Calculated properties

crystal; case; method; remark; result
InGaZnO4 in the amorphous state; "O atom (bonded to 2 In, 1 Ga and 1 Zn; 3.98 Å from the defect) at interstitial H (charge +1; as a hydroxyl; nearest metals Zn at 2.2 Å, In at 2.6 Å, Ga at 2.7 Å, In at 2.8 Å and Ga at 2.9 Å)"; HSE06 on r2SCAN geometries; "such values missed their lab check; a learned potential made the glass"; ¹⁷O quadrupolar coupling constant C_Q 3.23 MHz
amorphous phase of In-Ga-Zn-O with 5:1:6 cation stoichiometry; "O atom (bonded to 3 In and 1 Zn; 3.83 Å from the defect) at an O vacancy holding one H (charge -1; as H on metal; the missing O was bonded to 4 In; nearest metals In at 1.7 Å, In at 2.2 Å, In at 2.3 Å, In at 2.6 Å and In at 3.7 Å)"; LAK on r2SCAN geometries; "such values missed their lab check; a learned potential made the glass; it may ionize in a larger cell; metals trap two of the electrons, and in HSE06 such forms are almost never as stable as charge +1"; ¹⁷O quadrupolar coupling constant C_Q 0.75 MHz
amorphous phase of In-Ga-Zn-O with 2:1:1 cation stoichiometry; "O atom (bonded to 3 In; 3.97 Å from the defect) at interstitial H (charge -1; as a hydroxyl; nearest metals In at 2.5 Å, Zn at 2.5 Å, In at 2.6 Å, In at 2.6 Å and Zn at 2.7 Å)"; DFT (r2SCAN); "such values missed their lab check; a learned potential made the glass; metals trap two of the electrons, and in HSE06 such forms are almost never as stable as charge +1; the sign means little, as η is near 1"; "¹⁷O quadrupolar coupling constant C_Q 3.94 MHz; η (EFG) 0.91"
amorphous Ga2O3; "O atom (bonded to 3 Ga; 3.80 Å from the defect) at interstitial H (charge -1; as a hydroxyl; nearest metals Ga at 2.4 Å, Ga at 2.4 Å, Ga at 2.5 Å, Ga at 2.8 Å and Ga at 3.2 Å)"; DFT (r2SCAN); "such values missed their lab check; a learned potential made the glass; metals trap two of the electrons, and in HSE06 such forms are almost never as stable as charge +1; includes a lasting rearrangement of the glass"; "¹⁷O quadrupolar coupling constant C_Q 5.33 MHz; η (EFG) 0.02"
amorphous In-Ga-Zn oxide (In:Ga:Zn = 2:2:1); "O atom (bonded to 1 In, 1 Ga and 1 Zn; 3.97 Å from the defect) at interstitial H (charge +1; as a hydroxyl; nearest metals Ga at 2.3 Å, Ga at 2.5 Å, Ga at 2.6 Å, In at 2.7 Å and In at 3.5 Å)"; DFT (r2SCAN); "such values missed their lab check; a learned potential made the glass; includes a lasting rearrangement of the glass"; "¹⁷O quadrupolar coupling constant C_Q 5.19 MHz; η (EFG) 0.08"
amorphous phase of In-Ga-Zn-O with 4:2:3 cation stoichiometry; "O atom (bonded to 1 In and 2 Ga; to 2 In and 2 Ga without the defect; 3.02 Å from the defect) at an O vacancy holding one H (charge +1; as H on metal; the missing O was bonded to 2 In and 1 Ga; nearest metals Ga at 1.7 Å, In at 2.2 Å, In at 2.3 Å, Zn at 2.7 Å and Zn at 3.5 Å)"; DFT (r2SCAN); "such values missed their lab check; a learned potential made the glass"; "¹⁷O quadrupolar coupling constant C_Q 6.23 MHz; η (EFG) 0.35"
amorphous phase of In-Ga-Zn-O with 1:2:1 cation stoichiometry; "O atom (bonded to 1 In, 1 Ga and 2 Zn; 3.26 Å from the defect) at interstitial H (charge -1; as a hydroxyl; nearest metals Ga at 2.5 Å, Ga at 2.6 Å, Ga at 2.9 Å, Ga at 3.0 Å and Zn at 3.2 Å)"; HSE06 on r2SCAN geometries; "such values missed their lab check; a learned potential made the glass; metals trap two of the electrons, and in HSE06 such forms are almost never as stable as charge +1"; ¹⁷O quadrupolar coupling constant C_Q -1.73 MHz
amorphous ternary oxide containing indium and gallium in a mole ratio of 1 to 1; "O atom (bonded to 4 In; 3.40 Å from the defect) at interstitial H (charge +1; as a hydroxyl; nearest metals Ga at 2.4 Å, In at 2.7 Å, Ga at 3.0 Å, Ga at 3.0 Å and In at 3.1 Å)"; HSE06 on r2SCAN geometries; "such values missed their lab check; a learned potential made the glass"; ¹⁷O quadrupolar coupling constant C_Q 2.47 MHz
amorphous phase of In-Ga-Zn-O with 2:1:2 cation stoichiometry; O atom (bonded to 2 In and 1 Ga at 1.99 to 2.11 Å), defect-free, melt-quenched sample 4; LAK on r2SCAN geometries; "such values missed their lab check; a learned potential made the glass"; ¹⁷O quadrupolar coupling constant C_Q 5.52 MHz
amorphous ternary oxide containing indium and zinc in a mole ratio of 1 to 3; "O atom (bonded to 1 In and 3 Zn; 3.33 Å from the defect) at interstitial H (charge +1; as a hydroxyl; nearest metals Zn at 2.4 Å, Zn at 2.4 Å, Zn at 2.5 Å, Zn at 2.9 Å and Zn at 2.9 Å)"; DFT (r2SCAN); "such values missed their lab check; a learned potential made the glass"; "¹⁷O quadrupolar coupling constant C_Q 2.30 MHz; η (EFG) 0.57"
amorphous phase of In-Ga-Zn-O with 10:1:1 cation stoichiometry; "O atom (bonded to 3 In; 2.97 Å from the defect) at an O vacancy holding one H (charge +1; as H on metal; the missing O was bonded to 4 In; nearest metals In at 2.2 Å, In at 2.2 Å, In at 2.5 Å, In at 3.1 Å and Zn at 3.4 Å)"; HSE06 on r2SCAN geometries; "such values missed their lab check; a learned potential made the glass"; ¹⁷O quadrupolar coupling constant C_Q 5.07 MHz
amorphous phase of In-Ga-Zn-O with 1:3:2 cation stoichiometry; "O atom (bonded to 1 In, 1 Ga and 1 Zn; 3.87 Å from the defect) at interstitial H (charge -1; as a hydroxyl; nearest metals Ga at 2.3 Å, Zn at 2.6 Å, Ga at 2.7 Å, Zn at 2.9 Å and Zn at 3.3 Å)"; DFT (r2SCAN); "such values missed their lab check; a learned potential made the glass; metals trap two of the electrons, and in HSE06 such forms are almost never as stable as charge +1"; "¹⁷O quadrupolar coupling constant C_Q 5.39 MHz; η (EFG) 0.26"